Calculated properties

r2SCAN+rVV10 run on rhombohedral HfZr2S6 in R-3, rhombohedral, niobium replacing hafnium, on 1 of 4 sublattice sites (remark: doubtful) finished: substitution energy = 2.4 eV
DFT (LDA) run on beta-TaNO(110) surface, 7.0 Å slab finished: electron affinity = 3.9 eV
hybrid DFT (HSE06) run on V2GaC MAX phase(10-10) surface, 12.6 Å slab (remark: doubtful: it includes the strain energy of another functional's geometry) finished: surface energy = 3.2 J/m²
MACE-MPA-0 (machine-learned potential) run on trigonal In2GaNSb2 in P3m1, trigonal finished: lowest optical phonon at the zone centre (negative if imaginary) = 31.54 cm⁻¹
hybrid DFT (HSE06) run on cubic PdCu4In in F-43m, cubic, zinc replacing copper, on 1 of 16 sublattice sites finished: substitution energy = -0.3 eV
r2SCAN+SOC run on orthorhombic FrGaP in Immm, orthorhombic finished: density of states within about 0.4 eV of the Fermi level = 0.196 states/eV per atom
DFT-PBEsol run on cubic ThAu2In(110) surface in Fm-3m, cubic, 5.0 Å slab finished: surface energy = 1.1 J/m²
DFT-PBEsol run on tetragonal ErFe2Si2(100) surface in I4/mmm, tetragonal, 3.9 Å slab finished: work function = 4.2 eV
PET-OMAD-S (machine-learned potential) run on LaAuAs in P3m1 finished: elastic constant C44 = 41.73 GPa, Poisson's ratio (Hill average) = 0.337, longitudinal speed of sound in a polycrystal = 3.604 km/s, transverse speed of sound in a polycrystal = 1.786 km/s, elastic Debye temperature = 208.9 K
hybrid DFT (HSE06) run on tetragonal CaPd2In7(100) surface in I4/mmm, tetragonal, 9.2 Å slab (remark: doubtful) finished: density of states within about 0.2 eV of the Fermi level = 0.537 states/eV per atom
DFT (r2SCAN) run on Na2SnF6 in P-31m, Pb substituting for Na, 1 in 6 finished: substitution energy = 4.5 eV
DFT-PBEsol run on tetragonal Mg2Pt4Pd2B in I4/mmm, tetragonal finished: formation energy = -0.7 eV per atom
hybrid DFT (HSE06) run on rhombohedral Ba4O3 in R-3m, rhombohedral, potassium replacing barium (3-fold site), on 1 of 16 sublattice sites finished: density of states within about 0.4 eV of the Fermi level = 0.287 states/eV per atom
TPSS run on hexagonal Zr2InN in P63/mmc, hexagonal, phosphorus replacing nitrogen, 25% P substitution finished: density of states within about 0.4 eV of the Fermi level = 0.431 states/eV per atom
hybrid DFT (HSE06) run on tetragonal BaMg2Bi2(101) surface in I4/mmm, tetragonal, 17.6 Å slab finished: theoretical band gap = 0.9 eV
r2SCAN+SOC run on tetragonal Ca8Sb5Te in I-4, tetragonal, neutral antimony vacancy (site 2 of 2), cell size N_atoms = 28 (remark: doubtful: the average over energy may be far from the value at the Fermi level itself, and can even change the other way) finished: density of states within about 0.4 eV of the Fermi level = 0.104 states/eV per atom
r2SCAN+SOC run on Ru2CuAl3 in Pmma, (001) surface, 12.6 Å film finished: work function = 4.8 eV
PET-OMat-S (machine-learned potential) run on tetragonal La4HfAs5 in I4, tetragonal finished: elastic constant C44 = 25.93 GPa, Poisson's ratio (Hill average) = 0.259, longitudinal speed of sound in a polycrystal = 4.167 km/s, transverse speed of sound in a polycrystal = 2.376 km/s, elastic Debye temperature = 260.7 K
PBEsol+DMFT run on tetragonal MnGaGe in P4/nmm, tetragonal, nickel replacing gallium, on 1 of 8 sublattice sites finished: largest lasting moment of a d shell in the paramagnet = 2.138 μB, largest instantaneous moment of a d shell = 2.697 μB
DFT-PBEsol run on trigonal Pt2InS3 in P-3m1, trigonal finished: density of states within about 0.4 eV of the Fermi level = 0.306 states/eV per atom
DFT-PBEsol run on monoclinic Ti2Nb4N3 in Cm, monoclinic, tungsten replacing niobium (site 3 of 3), on 1 of 12 sublattice sites finished: substitution energy = 0.8 eV
DFT-PBEsol run on rhombohedral Pt2AuCu in R-3m, rhombohedral finished: density of states within about 0.2 eV of the Fermi level = 0.529 states/eV per atom, mean Fermi velocity = 6.645 10⁵ m/s, shear modulus (Hill average) = 64.97 GPa, Young's modulus (Hill average) = 178.0 GPa, elastic constant C11 = 371.9 GPa, elastic constant C12 = 180.4 GPa
HSE03 run on YAuSi in P31m finished: density of states within about 0.4 eV of the Fermi level = 0.155 states/eV per atom
DFT-PBEsol run on tetragonal Lu2Cu2In(101) surface in P4/mbm, tetragonal, 9.8 Å slab (remark: doubtful) finished: density of states within about 0.2 eV of the Fermi level = 0.692 states/eV per atom